Calculated properties

| Crystal | Symmetry | Case | Functional | Remark | Result |
|---|---|---|---|---|---|
| tetragonal SrMgPtGe2 | I-4m2 | +2.25% biaxial strain in the (001) plane, other dimensions held | HSE12 | - | lowest Γ-point phonon frequency excluding acoustic modes (imaginary reported as negative) 63.71 1/cm |
| Sn3Se4 | C2/m | - | r2SCAN | - | formation energy from the elements -0.4 eV/atom |
| Cs4AuHCl2 | P2/m | +0.5% uniaxial strain along [010] | PET-MAD-S 1.6 (machine-learned potential) | without LO-TO splitting | highest phonon wavenumber at q = 0 (without LO–TO splitting) 429 1/cm |
| trigonal Ta2WSnS8 | P3m1 | - | HSE06 | - | theoretical band gap Eg 0.0 eV |